Calculations on o-ZrO₂ (Pca2₁, polar) with 6.25% of O sites vacant and uncompensated (fully relaxed Zr₃₂O₆₀ supercell, single-domain, x_1 along the long axis and x_3 along P, with P referenced to fluorite) with r²SCAN+rVV10 yield a clamped-ion piezoelectric constant e33 of 0.66 C/m², an internal-strain part of the piezoelectric constant e33 of -3.14 C/m² and a clamped-ion elastic constant C33 of 383 GPa. Calculations on polar orthorhombic (Pca21) Hf0.5Zr0.5O2 with Ge on 6.25% of the cation sites ((111) film at -2% biaxial strain, one quasi-random Hf15Zr15Ge2O64 cell, single domain, axis 1 the long one and 3 along the polarization as counted from fluorite) with r²SCAN+rVV10 yield a clamped-ion piezoelectric constant e33 of 0.60 C/m², an internal-strain part of the piezoelectric constant e33 of -3.07 C/m² and a clamped-ion elastic constant C33 of 471 GPa.